## Ir2Pt3P10 (space group Pc)
r2SCAN results
density: 9.12 g/cm³
energy above competing phases: 9 meV/atom
cohesive energy: 5.14 eV/atom

## AgAuAs$_{2}$Te$_{2}$ (space group #5)
r²SCAN+rVV10 results
density: 7.69 g/cm³
energy above competing phases: 44 meV/atom
cohesive energy: 3.03 eV/atom

## Na$_{2}$SnBi (space group #123)
r²SCAN+rVV10 results
density: 5.82 g/cm³
energy above competing phases: 59 meV/atom
cohesive energy: 2.36 eV/atom
states at Fermi level: 0.40 per eV per atom

## YCo$_{4}$Ga (space group #65)
revTPSS results
density: 7.85 g/cm³
states at Fermi level: 1.05 per eV per atom

## SrGe2 (space group I41/amd)
r2SCAN results
density: 5.07 g/cm³
energy above competing phases: 39 meV/atom
cohesive energy: 3.72 eV/atom
states at Fermi level: 0.36 per eV per atom

## Nb(BO3)(TeO3) (space group P3)
r²SCAN+rVV10 results
density: 4.87 g/cm³
energy above competing phases: 64 meV/atom
cohesive energy: 5.85 eV/atom

## ScMgAg$_{2}$ (space group #225)
r2SCAN results
density: 6.27 g/cm³
energy above competing phases: -23 meV/atom
cohesive energy: 3.13 eV/atom
states at Fermi level: 0.59 per eV per atom

## LiRu7N2 (space group R3m)
r2SCAN results
density: 10.52 g/cm³
energy above competing phases: 24 meV/atom
cohesive energy: 5.60 eV/atom
states at Fermi level: 0.49 per eV per atom

## ZnSiAs$_{2}$ (zinc silicon arsenide) (space group #33)
r²SCAN+rVV10 results
density: 4.75 g/cm³
energy above competing phases: 9 meV/atom
cohesive energy: 3.41 eV/atom
observed: ZnSiAs2 (chalcopyrite, I-42d): density = 4.7 g/cm³

## Pb$_{3}$BiAuS$_{5}$ (space group #160)
rev-vdW-DF2 results
density: 7.11 g/cm³
energy above competing phases: 43 meV/atom

## Li$_{2}$Cd (space group #180)
r2SCAN results
density: 3.85 g/cm³
cohesive energy: 1.59 eV/atom
states at Fermi level: 0.327 per eV per atom

## SiB$_{4}$O$_{8}$ (space group #5)
r2SCAN results
density: 2.81 g/cm³
energy above competing phases: 54 meV/atom
cohesive energy: 6.61 eV/atom

## InSb$_{3}$O$_{6}$ (space group #4)
r²SCAN+rVV10 results
density: 5.61 g/cm³
cohesive energy: 4.30 eV/atom

## TmRhZrRuTe$_{2}$ (space group #160)
r²SCAN+rVV10 results
density: 9.40 g/cm³
energy above competing phases: 66 meV/atom

## Pd$_{8}$Ge (space group #139)
r2SCAN results
density: 11.49 g/cm³
energy above competing phases: 43 meV/atom
cohesive energy: 4.23 eV/atom
states at Fermi level: 1.17 per eV per atom

## CoRhAl$_{6}$ (space group #187)
r2SCAN results
density: 4.63 g/cm³
energy above competing phases: 14 meV/atom
cohesive energy: 4.49 eV/atom
states at Fermi level: 0.16 per eV per atom